Computed values

## Ca2Cr2MnO8V (Pc)
r²SCAN+U results
volume per atom: 10.4 Å^3/atom